With optB88-vdW//r²SCAN+rVV10, we obtain for MoOCl4 adsorbed on a full inhibitor layer of ethanol (bound by EtOH + OH* → C2H5O* + H2O; 3.4 per nm²), less one molecule per cell, on amorphous SiO2 with 4.1 OH per nm² (1.45 nm² cell) (remark: not checked against measurements; one patch of a glass that a learned potential made; the slab has a lower form) a molecular adsorption energy (negative if bound) of -1.08 eV.